Within r²SCAN, Zn4Li3NaF12 (Im-3, cubic) is found to have a nearest neighbours (Li–F) of 1.96 Å, a nearest neighbours (Zn–F) of 2.02 Å and a nearest neighbours (Na–F) of 2.69 Å.